DFT results

[harmonic transition-state theory on RPBE//rev-vdW-DF2] reaction AlCpI* → AlI* + (Cp)* on Al/Sc-terminated Al3Sc(111): log₁₀ of the forward rate constant k_f (s⁻¹) at 200 °C = 8.5, log₁₀ of the forward rate constant k_f (s⁻¹) at 300 °C = 9.1, log₁₀ of the forward rate constant k_f (s⁻¹) at 400 °C = 9.5, log10 of the backward rate constant in site⁻¹ s⁻¹ at 300 °C and unit coverages = 5.0